Computed values

With DFT (r2SCAN), we obtain for the 15 O atoms (those within 4 Å of the defect) at an O vacancy (charge 0; the missing O was bonded to 3 Ga; nearest metals Ga at 1.9 Å, Ga at 2.2 Å, Ga at 2.4 Å, Ga at 2.6 Å and Ga at 3.9 Å) in amorphous In-Ga mixed oxide with a molar In-to-Ga ratio of 1:5 (remark: not checked against measurements; a learned potential made the glass) an average defect-induced change in the initial-state O 1s binding energy of the same atoms of 0.07 eV.

Calculations on the 11 non-hydroxyl O atoms (those within 4 Å of the defect) at interstitial H (charge +1; as a hydroxyl; nearest metals Zn at 2.5 Å, In at 2.6 Å, Zn at 2.6 Å, Zn at 2.6 Å and In at 3.0 Å) in amorphous In-Zn oxide (In:Zn = 1:2) with DFT (r2SCAN) (remark: not checked against measurements; a learned potential made the glass; includes a lasting rearrangement of the glass; without the cell's charged background, about 0.2 eV higher per unit of positive charge) yield an average defect-induced change in the initial-state O 1s binding energy of the same atoms of -0.01 eV.

With DFT (r2SCAN), we obtain for the 13 O atoms (those within 4 Å of the defect) at an O vacancy (charge +2; the missing O was bonded to 3 In and 1 Zn; nearest metals Zn at 1.3 Å, In at 2.3 Å, In at 2.4 Å, In at 2.9 Å and Zn at 3.2 Å) in amorphous In-Zn mixed oxide with a molar In-to-Zn ratio of 5:1 (remark: not checked against measurements; a learned potential made the glass; includes a lasting rearrangement of the glass; without the cell's charged background, about 0.2 eV higher per unit of positive charge) an average defect-induced change in the initial-state O 1s binding energy of the same atoms of 0.10 eV.

With DFT (r2SCAN), we obtain for the 11 O atoms (those within 4 Å of the defect) at an O vacancy (charge +2; the missing O was bonded to 2 In and 1 Ga; nearest metals Ga at 2.3 Å, In at 2.5 Å, Zn at 2.6 Å, In at 2.9 Å and Zn at 3.2 Å) in amorphous InGaZnO4 (cooled at 3 K/ps) (remark: not checked against measurements; a learned potential made the glass; includes a lasting rearrangement of the glass; without the cell's charged background, about 0.2 eV higher per unit of positive charge) an average defect-induced change in the initial-state O 1s binding energy of the same atoms of 0.28 eV.

With DFT (r2SCAN), we obtain for the 17 O atoms (those within 4 Å of the defect) at an O vacancy holding one H (charge +1; as H on metal; the missing O was bonded to 3 Ga; nearest metals Ga at 1.8 Å, Ga at 2.1 Å, Ga at 2.4 Å, Ga at 3.2 Å and Ga at 3.5 Å) in amorphous Ga2O3 (a-Ga2O3) (remark: not checked against measurements; a learned potential made the glass; without the cell's charged background, about 0.2 eV higher per unit of positive charge) an average defect-induced change in the initial-state O 1s binding energy of the same atoms of 0.12 eV.

Calculations on the 91 O atoms in a-InGaZnO (In:Ga:Zn = 2:1:2) (defect-free, melt-quenched sample 5) with DFT (r2SCAN) (remark: not checked against measurements; a learned potential made the glass) yield an average initial-state O 1s binding energy shift of the 8 atoms coordinated by 1 In, 1 Ga and 2 Zn relative to the overall O average of 0.21 eV and an initial-state ΔBE(O 1s), avg. of the 6 atoms bonded to 1 In + 3 Zn vs. avg. of all O of -0.08 eV.

With DFT (r2SCAN), we obtain for the 15 O atoms (those within 4 Å of the defect) at an O vacancy holding one H (charge -1; as H on metal; the missing O was bonded to 3 Ga; nearest metals Ga at 1.6 Å, In at 2.2 Å, Ga at 2.3 Å, Ga at 2.9 Å and Ga at 3.4 Å) in amorphous In-Ga mixed oxide with a molar In-to-Ga ratio of 1:2 (remark: not checked against measurements; a learned potential made the glass; metals trap two of the electrons, and in HSE06 such forms are almost never as stable as charge +1; without the cell's charged background, about 0.2 eV higher per unit of positive charge) an average defect-induced change in the initial-state O 1s binding energy of the same atoms of -0.22 eV.

With PBEsol on r2SCAN geometries, we obtain for the model's 17 O atoms bonded to three Ti and one Hf in the amorphous HfO2 in a stack of metal-insulator-metal stack (amorphous HfO2, TiN(111) electrodes, O excess of 5.2 atoms/nm²) (remark: atoms' shifts narrowly missed their lab check; one small model of the interface; the stack has a lower, rebuilt form; the shift's zero is unsure by a few tenths of an eV) an average initial-state O 1s core-level shift relative to the mean line in amorphous HfO2 3 to 5.5 Å from the metal of -0.01 eV, a lowest initial-state O 1s chemical shift referenced to the mean peak position in amorphous HfO2 between 3 and 5.5 Å from the metal of -0.28 eV and an upper end of the range of initial-state O 1s XPS shifts relative to the mean line 3 to 5.5 Å away from the metal in amorphous HfO2 of 0.47 eV.

With DFT (r2SCAN), we obtain for the 10 O atoms (those within 4 Å of the defect) at an O vacancy (charge +2; the missing O was bonded to 1 In and 2 Ga; nearest metals Ga at 1.7 Å, In at 2.4 Å, Ga at 2.9 Å, Ga at 3.0 Å and In at 3.4 Å) in amorphous In-Ga-Zn oxide (In:Ga:Zn = 3:2:1) (remark: not checked against measurements; a learned potential made the glass; includes a lasting rearrangement of the glass; without the cell's charged background, about 0.2 eV higher per unit of positive charge) an average defect-induced change in the initial-state O 1s binding energy of the same atoms of 0.12 eV.

Calculations on the 14 O atoms (those within 4 Å of the defect) at an O vacancy holding one H (charge -1; as H on metal; the missing O was bonded to 2 In and 1 Ga; nearest metals Ga at 1.5 Å, In at 1.8 Å, In at 2.3 Å, Ga at 3.0 Å and Ga at 3.3 Å) in amorphous In-Ga mixed oxide with a molar In-to-Ga ratio of 1:1 with DFT (r2SCAN) (remark: not checked against measurements; a learned potential made the glass; it may ionize in a larger cell; metals trap two of the electrons, and in HSE06 such forms are almost never as stable as charge +1; without the cell's charged background, about 0.2 eV higher per unit of positive charge) yield an average defect-induced change in the initial-state O 1s binding energy of the same atoms of -0.11 eV.

Calculations on the 19 non-hydroxyl O atoms (those within 4 Å of the defect) at an O vacancy holding two H (charge +2; as one H on metal and a hydroxyl; the missing O was bonded to 1 In and 2 Ga; nearest metals Ga at 1.9 Å, In at 1.9 Å, Ga at 3.1 Å, Ga at 3.2 Å and Ga at 3.6 Å) in a-InGaZnO (In:Ga:Zn = 2:3:1) with DFT (r2SCAN) (remark: not checked against measurements; a learned potential made the glass; includes a lasting rearrangement of the glass; without the cell's charged background, about 0.2 eV higher per unit of positive charge) yield an average defect-induced change in the initial-state O 1s binding energy of the same atoms of 0.02 eV.

With DFT (r2SCAN), we obtain for the 13 O atoms (those within 4 Å of the defect) at an O vacancy (charge 0; the missing O was bonded to 3 Ga; nearest metals Ga at 1.5 Å, Ga at 1.9 Å, Ga at 2.2 Å, Ga at 3.1 Å and Zn at 3.4 Å) in amorphous Ga-Zn mixed oxide with a molar Ga-to-Zn ratio of 2:1 (remark: not checked against measurements; a learned potential made the glass; includes a lasting rearrangement of the glass) an average defect-induced change in the initial-state O 1s binding energy of the same atoms of -0.18 eV.